First-principles data

SrYMg4Ir2 (Amm2) was studied in MACE-MPA-0 (machine-learned potential), where its volume equals 23 Å³/atom.

La3LuIn4 (P4/mmm) was studied in DFT (PBEsol), where its volume equals 28 Å³/atom.

Nb₈Au (I4/mmm) was studied in PET-OMAD-S (machine-learned potential), where its volume equals 18 Å³/atom.

Within LDA+U, Cs₂LiRhF₆ (P-3m1) is found to have a volume of 15 Å³/atom.

Within r2SCAN+SOC, AuBe5-type UNi₅ (+1.5% (111) biaxial strain) is found to have a volume of 13 Å³/atom.

Li₂HCl (R-3m) (+1% (0001) biaxial strain) was studied in PET-OMat-S (machine-learned potential), where its volume equals 13 Å³/atom.

PbAg₂GeO₄ (I222) was studied in DFT (PBEsol), where its volume equals 15 Å³/atom.

Within r2SCAN meta-GGA, Al₂BiSbO₈ (Immm) is found to have a volume of 11 Å³/atom.

Ba₃CrN₃ (Cmcm) was studied in r2SCAN meta-GGA, where its volume equals 21 Å³/atom.

Within OFR2, Cd₂WNbN₄ (P-6m2) is found to have a volume of 12 Å³/atom.

C6H5N3OSe (P21) (at 6 GPa) was studied in rVV10, where its volume equals 9 Å³/atom.

Cu₃CS₄ (I-42m) was studied in PET-OMat-S (machine-learned potential), where its volume equals 16 Å³/atom.

Within HSE06 hybrid DFT, HfW3C2N2 (R-3m) is found to have a volume of 11 Å³/atom.

Within r2SCAN meta-GGA, Pb5S2SeTe2 (I4mm) is found to have a volume of 31 Å³/atom.

Within SevenNet-0 (machine-learned potential), RbH₃Cu₂S₂O₁₀ (C2/m) (remark: not the ground state) is found to have a volume of 12 Å³/atom.

Within DFT (PBEsol), Ti2Rh2MgZn (C2/m) is found to have a volume of 15 Å³/atom.